First-principles data

According to DFT-PBEsol, the (110) surface of ScAuAg (space group P4/mmm) (9.9 Å film) has a surface formation energy of 1.26 J m⁻².

At the r2SCAN+SOC level, a neutral N vacancy (next to 2 Hf, 2 Ti and 2 Zr) in Hf3Zr3Ti2N8 (space group Cm) (48-atom cell, from the pure elements) (remark: doubtful: it includes the strain energy of another functional's geometry) shows a defect formation enthalpy ΔH_f of 3.47 eV.

According to DFT-HSE06, the (11-20) facet of Ru7Mo (space group P-6m2) (thickness t = 4.1 Å) has a calculated VBM–CBM gap of 0.00 eV.

At the DFT (LDA) level, the (100) facet of AgLi2NaI4 (space group I-42m) (thickness t = 9.9 Å) (remark: doubtful: it includes the strain energy of another functional's geometry) shows a surface formation energy of 0.42 J m⁻².

According to DFT-r2SCAN, the (110) surface of FeRhCoGa (space group F-43m) (8.2 Å film) has a surface formation energy of 2.10 J m⁻².

According to EAM (force field), Ag2Al3 (space group R-3m) (remark: doubtful: it relaxed to a cell whose proportions differ from the given one's by over 8%) has a volume of 16.6 Å³/atom.

According to HISS, the neutral point defect Sc_{Ag} in AgPd2Sc2 (space group P4/mbm) (30-site supercell) has a density of states N(E) averaged over approximately E_F ± 0.4 eV of 0.551 states/eV per atom.

At the revTPSS level, the (100) facet of SnMgK2Te4 (space group I-42m) (thickness t = 17.1 Å) shows a conduction band minimum below the vacuum level of 4.19 eV.